Calculated properties

Task: estimate the HSE06 result for the (110) ordered Hf0.8Zr0.2Co surface in P4/mmm (d_slab = 6.6 Å) (remark: doubtful).
Answer: net moment 0.3 μB/atom

Task: estimate the r2SCAN+rVV10 result for the (100) VSiSb surface in P4/nmm (d_slab = 8.8 Å).
Answer: density of states within about 0.2 eV of the Fermi level 0.434 states/eV per atom, spin polarisation near the Fermi level -45.66 % and largest spin moment on one atom 1.740 μB